First-principles data

[DD-PBE0 on HSE06 geometries] monoclinic HfO2, interstitial Co atom, charge 0, spin 1/2, about C1 symmetry, nucleus: Co with 4 O at 1.92 to 2.16 Å and 5 Hf at 2.60 to 2.75 Å, part of the defect and with the most spin (remark: transition-metal guests' couplings missed their lab check; the orbital term is left out, and may be large): A_iso(⁵⁹Co) = -415 MHz, ⁵⁹Co anisotropic HFCC T (A_∥ = a_iso + 2T) = 78.2 MHz
[PBEsol+SOC + Landauer transport] Si-rich antiphase boundary on (0 0 1) with displacement vector 1/3[0 0 -1] in C11b WSi2 (remark: the same calculation in r2SCAN missed its lab check on pure metals' clean boundaries; sensitive to the cell, as the crystal has few channels): RA product = 3.33 fΩ m², average reflection probability R = 32.9 %, Landauer conductance per unit cross-sectional area = 0.09853 ×10¹⁵ S/m²
[r²SCAN+rVV10] Pd_6 on clean TiN(100), lowest heaped or upright form: smallest Pd-Pd separation within the cluster = 2.63 angstrom, shortest distance to a surface N atom = 2.05 angstrom, sum of the Bader charges of the cluster atoms = -1.13 e, total Hirshfeld spin moment of the cluster = 0.0 μ_B, E_adh (vs. isolated cluster at its as-adsorbed geometry, positive if bound) = 10.41 eV
[scalar-relativistic CCSD(T)] an isolated pair of neutral Ne and Tc atoms, lowest electronic state found, classical scattering by the repulsive part of the potential, by centre-of-mass energy (remark: not checked against measurements): cross section for momentum transfer at an energy of 100 eV = 3.13 Å², cross section for momentum transfer at an energy of 300 eV = 1.78 Å², cross section for momentum transfer at an energy of 1000 eV = 0.908 Å², cross section for momentum transfer at an energy of 3000 eV = 0.424 Å²
[r²SCAN] zircon (O4SiZr), Al on the Si site, charge -1: average Bader charge of 4 O atoms 1.7 Å from the defect center = -1.42 e, average Bader charge of 2 Zr atoms 3.0 Å from the defect center = 2.74 e, average Bader charge of 4 O atoms 3.3 Å from the defect center = -1.49 e, average Bader charge of 5 O atoms 3.5 Å from the defect center = -1.49 e, average Bader charge of 2 Zr atoms 3.6 Å from the defect center = 2.74 e, net atomic charge from Bader analysis for one Si atom 3.6 Å from the center of the defect = 3.18 e
[r²SCAN on rescaled PBEsol geometries] CoAl in Pm-3m, free-standing 0.41 nm thick (111) film, 5 atomic layers, both faces Al-terminated, 300 K, current along [10-1] (remark: not checked against measurements): ballistic conductance normalised to width = 4.95 G₀/nm, ballistic conductance per unit area = 0.942 ×10¹⁵ S/m², ballistic conductance per unit area relative to bulk = 2.48, σ/σ_bulk (same constant τ) = 1.43
[r²SCAN] C dangling bond (backed by three Si, a C adatom over a second-layer C) with N in place of the C near the interface of SiO2 on the polar faces of 4H-SiC, 0.4 Å into the amorphous SiO2 from interface 1, the Si face, (0001), of 4H-SiC against SiO2 (remark: one site in one model; includes a wider rearrangement of the stack; not checked against measurements): passivation reaction energy (negative if exothermic) exchanging atoms with N2 molecules and graphite (Fermi level at mid-gap of 4H-SiC) = -0.73 eV
[HISS] Si, substitutional Sn paired with a lattice vacancy, net spin 1 μB at charge -1 and 0 μB at charge -2 (remark: it has rearranged away from the named sites; such values missed their lab check): relaxation energy in charge state -1, from the equilibrium geometry of charge state -2 = 0.06 eV, Huang–Rhys factor in charge state -1, starting from the geometry of charge state -2 = 2.3, effective phonon energy ħΩ in charge state -1, along the -1/-2 configuration coordinate = 26 meV, relaxation energy in charge state -2, from the equilibrium geometry of charge state -1 = 0.06 eV, Huang–Rhys factor in charge state -2, starting from the geometry of charge state -1 = 2.3, effective phonon energy ħΩ in charge state -2, along the -1/-2 configuration coordinate = 27 meV
[HSE06] 4H-CSi, vacancy on the Si sublattice, 4H polytype, charge -2, spin 1, on the quasi-cubic site of Si, about Cs symmetry, nucleus: C with 3 Si at 1.83 Å, with the most spin (remark: not fully relaxed): isotropic ¹³C hyperfine coupling constant = 60.7 MHz, ¹³C anisotropic hyperfine parameter b (A∥ = a + 2b) = 25.8 MHz, site spin magnetisation (Voronoi-cell integration) = 0.595 electrons, l = 0 projected spin population in the atom's PAW sphere = 0.027 electrons, site-projected net spin of p character (PAW sphere) = 0.294 electrons
[r²SCAN] interstitial O in amorphous In-Ga oxide (In:Ga = 1:1), at a site where it rests at charge 0 as a peroxide ion, with O bonded to Ga at 2.00 Å, In at 2.16 Å, and O bonded to In at 2.22 Å, In at 2.34 Å, In at 2.53 Å (remark: a learned potential made the glass; not checked against measurements, and a related check on crystals missed; one site in one model): (-2/0) transition level above the valence band = 1.08 eV
[r²SCAN with HSE06 band edges] beta-N4Si3, interstitial Al atom, in the growth that favours it most, with chemical potentials relative to the elements of -1.02 eV for Al (remark: a lower state may be missing; the guest may have taken a host atom's site; not checked against measurements): defect formation energy ΔH_D,q (q = 0, E_F = E_V) = 5.50 eV, defect formation energy ΔH_D,q (q = -1, E_F = E_V) = 9.73 eV
[r²SCAN+rVV10] orthorhombic (Pca2_1) ZrO2(001) ferroelectric capacitor with B-terminated ZrB2(0001) electrodes at zero bias, 8 cation planes thick, AlB2-type ZrB2 strained to fit the film, abrupt single-domain model, polarization counted from cubic fluorite (remark: this method missed its lab check; includes any change in the interface's bonding): change in electron Schottky barrier height on polarization reversal (P away from minus toward the electrode) = -0.14 eV, electron barrier for polarization away from the electrode minus that for polarization toward it, with the difference scaled to a thick film = -0.12 eV, screening length λ_eff = -0.010 angstrom
[B3LYP-D4/C-PCM] first transition state for Si-N bond cleavage by F⁻ in the SiCN cluster model Si(CH3)(NH2)2-NHSiH3 in water, 3 further explicit waters, etchant at 1 mol/L, associative path; at this point: Si-F forms: Si–N(leaving group) distance = 1.742 angstrom, imag. freq. (abs. value) = 127 cm^-1, Si···F distance for the bond being formed = 2.313 angstrom, ∠(forming bond, bond to LG) = 80 degrees
[HSE06-D3(BJ)//r²SCAN+rVV10] amorphous Al2O3 with 7.2 OH/nm², reaction O-H* + MoCl5 → O-MoCl4* + HCl at a full inhibitor layer of ethanethiol (bound by EtSH + OH* → C2H5S* + H2O; 4.5 per nm²), less one molecule per cell,, 1.11 nm² cell (remark: not checked against measurements; one patch of a glass that a learned potential made; the slab has a lower form): transition-state energy relative to the separated reactants = -0.78 eV, activation barrier relative to the adsorbed state = 0.79 eV, change in transition-state energy on inhibition, inhibited minus uninhibited, most favourable site on each surface = 0.67 eV, ΔE, separated reactants → adsorbed products = -1.61 eV, reaction energy between isolated reactants and isolated products = -1.44 eV
[HSE06 on r²SCAN geometries] GaP in F-43m, in tension along [100], other stresses relaxed (remark: the same calculation in r2SCAN missed its lab check; a rough estimate, from a coarse k-mesh): theoretical tensile strength (estimated at the strain of the r2SCAN stress peak) = 28.5 GPa
[ωB97M-V/SMD//B3LYP-D4 with no outer waters] reaction [MoO4]²⁻ + C2H5NO2 ⇌ [MoO3(C2H3NO2)]²⁻ + H2O in aqueous solution, ligand, in any protonation state: acetohydroxamate (remark: not checked against measurements, and ωB97M-V/SMD's mean absolute error on binding constants is 8.1 log units): common logarithm of the reaction equilibrium constant at 25 °C = 0.3, standard Gibbs energy of reaction (Δ_rG°) at 25 °C = -1.8 kJ/mol
[LAK on r²SCAN geometries] amorphous InGaZnO4, In atom (bonded to 5 O; 3.78 Å from the defect) at an O vacancy (charge 0; the missing O was bonded to 1 In and 2 Zn; nearest metals Zn at 1.9 Å, In at 1.9 Å, Zn at 2.3 Å, Ga at 2.8 Å and Ga at 3.0 Å) (remark: such values missed their lab check, which had only other elements; a learned potential made the glass): quadrupole coupling constant C_Q of ¹¹⁵In = 213 MHz
[harmonic transition-state theory on r²SCAN+rVV10//rev-vdW-DF2] CH2OH(a) → CHOH(a) + H(a) on the Rh(211) facet (remark: the same calculation in rev-vdW-DF2 missed its lab check on barriers; the slab's lower magnetic state isn't used): lg(k_fwd/s⁻¹) at 200 °C = 11.8, lg(k_fwd/s⁻¹) at 300 °C = 12.1, lg(k_fwd/s⁻¹) at 400 °C = 12.3, log10 of the reverse rate constant in s⁻¹ at 300 °C, per site at unit coverages = 7.1
[DD-PBE0] N_O in amorphous Ga-Zn oxide (Ga:Zn = 5:1), at an O site originally bonded to Ga at 1.87 Å, Ga at 1.93 Å, Ga at 1.95 Å, Fermi level at the conduction band minimum, against ½N2 and ½O2 (remark: a learned potential made the glass; not checked against measurements, and a related check on crystals missed; a single hole may be bound too weakly; one site in one model): E_form, charge state 0 = 4.72 eV
[scalar-relativistic LDA] isolated P⁰–V⁰ atom pair, lowest electronic state found, relative to the separate atoms (remark: not checked against measurements): interaction potential at an internuclear distance of 0.45 Å = 994.1 eV, interaction potential at an internuclear distance of 0.5 Å = 739.7 eV, interaction potential at an internuclear distance of 0.6 Å = 438.7 eV, interaction potential at an internuclear distance of 0.7 Å = 279.3 eV, interaction potential at an internuclear distance of 0.8 Å = 173.8 eV, interaction potential at an internuclear distance of 0.9 Å = 104.5 eV
[harmonic transition-state theory on optB88-vdW//rev-vdW-DF2] CH3N(CH2)CCH2(ads) → CH2CN(CH2)CH2(ads) + H(ads) on Si-terminated NiSi2(111) (remark: the same calculation in rev-vdW-DF2 missed its lab check on barriers; the barrier may be too low, as DFT didn't follow the whole path): lg(k_fwd/s⁻¹) at 200 °C = 3.9, lg(k_fwd/s⁻¹) at 300 °C = 5.4, lg(k_fwd/s⁻¹) at 400 °C = 6.5, log10 of the reverse rate constant in s⁻¹ at 300 °C, per site at unit coverages = 5.3
[r²SCAN] amorphous In-Ga-Zn oxide (In:Ga:Zn = 1:2:1), O atom (neighbours In at 2.09 Å (which has 4 O), In at 2.11 Å (5 O), Zn at 2.16 Å (4 O), In at 2.25 Å (6 O); 3.73 Å from the defect) at an O vacancy holding one H (charge 0; as H on metal; the missing O was bonded to 1 In and 2 Zn; nearest metals Zn at 1.8 Å, Zn at 1.8 Å, In at 2.6 Å, Ga at 3.3 Å and Ga at 3.7 Å) (remark: not checked against measurements; a learned potential made the glass; this form is never the stable one in HSE06): A_iso(¹⁷O) = -59.9 MHz, smallest-magnitude ¹⁷O A-tensor principal component = -47.2 MHz, ¹⁷O hyperfine principal value (intermediate in magnitude) = -47.4 MHz, largest-magnitude principal value of the ¹⁷O hyperfine tensor = -85.0 MHz
[ωB97M-V//r²SCAN+rVV10] HfCl4 on AlN(0001) with 0.75 F per top Al atom, coverage 1.00 per nm², intact (remark: not checked against measurements; the slab has an unscreened polarization field; a bond of the surface opens): E_slab+ads − E_slab − E_ads,free = -3.35 eV
[PBEsol] Al-doped rutile TiO2 with 2 Al replacing Ti and 1 O vacancy per 8 formula units, lowest arrangement found, (001) film at -1% biaxial strain, space group Cm, the ideal rutile cell's axes a ≤ b (remark: the same calculation in PBEsol on the r2SCAN+rVV10 structure missed its lab check): high-frequency dielectric constant along a = 5.59, ε_∞ along b = 5.59, ε_∞ along c = 6.48
[ωB97M-V//PBE0-D3(BJ)] gas-phase reaction Al(NEt2)3 + H2S → Al(NEt2)2(SH) + HNEt2 (remark: not checked against measurements): enthalpy of reaction at 298 K = -27.3 kJ/mol, Gibbs energy change on reaction at 298 K and 1 bar = -40 kJ/mol, Gibbs energy change on reaction at 500 K and 1 bar = -49 kJ/mol, Gibbs energy change on reaction at 700 K and 1 bar = -59 kJ/mol
[PBE0-D3(BJ)//ωB97X-D3(BJ)] reaction SnH3Cl(g) + e⁻ → SnH2Cl⁺(g) + H(g) + 2e⁻ (remark: not checked against measurements): reaction threshold energy from thermochemistry at 0 K = 10.88 eV
[r²SCAN ΔSCF on HSE06 geometries] pseudomorphic Al0.25Ga0.75N on GaN(0001), mean line of the regular Al atoms inside the Al0.25Ga0.75N in a stack (remark: one small model of the interface; the alloy is an ordered stand-in): Al 2p core-level energy below the GaN valence band maximum, with one-point calibration to experiment = 72.12 eV
[r²SCAN+rVV10] isolated Mo adatom on Co(0001) with 25% Si in the top layer (remark: not checked against measurements; the added element's arrangement is assumed): E_d (hopping, easiest direction) = 0.151 eV
[ωB97M-V/C-PCM//B3LYP-D4] the aqueous oxidation of the Si-Sn bond of SiF3-SnH3 (a cluster model of SiGeSn) by peracetic acid, 3 further explicit waters, etchant at 1 mol/L, multistep oxidation (remark: this method missed its lab check): Gibbs free energy of the reactant complex relative to the separated reactants at 25 °C = 34.6 kJ/mol, free energy of TS1 with respect to the isolated reactants at 25 °C (Si–O formation with 2 H transfers) = 45.5 kJ/mol, ΔG of the adduct intermediate with respect to the separate reactants at 25 °C = 35.1 kJ/mol, Gibbs energy of the second transition state relative to the separated reactants (Sn-O forms, Si-Sn breaks, O-O breaks and 2 H transfers, 25 °C) = 56.7 kJ/mol, ΔG(separated reactants → product complex) at 25 °C = -466.7 kJ/mol
[PBEsol on HSE06 geometries] ordered Hf0.5Zr0.5O2 in Pc, Al on the Zr site, polar orthorhombic phase, Hf and Zr in alternate (001) planes, charge 0, spin 1/2, about C1 symmetry, nucleus: Hf with 7 O at 2.01 to 2.35 Å, 2.35 Å from the atom with the most spin (remark: a lower, rearranged state exists; the isotropic part lacks core polarization): ¹⁷⁷Hf Fermi contact hyperfine interaction = -7.87 MHz, ¹⁷⁷Hf dipolar HFC A_dip (A∥ = A_iso + 2A_dip) = -0.21 MHz
[PBE0-D3(BJ)//ωB97X-D3(BJ)] gas-phase dissociative electron attachment e⁻ + SiH2(OtBu) → SiH(OtBu)⁻ + H (remark: not checked against measurements): reaction threshold energy from thermochemistry at 0 K = 1.93 eV
[rev-vdW-DF2//r²SCAN+rVV10] clean ruthenium (0001) surface, full inhibitor layer of (diethylamino)trimethylsilane (bound by SiMe3(NEt2) → SiC7H18N* + ½ H2), 1.57 nm² cell, 1.9 molecules per nm² (remark: r2SCAN+rVV10 missed its lab check on layers' densities and losses): mean ΔE_rxn per molecule = -0.97 eV, adsorption reaction energy of the weakest-bound molecule in the layer (negative = exothermic) = -0.88 eV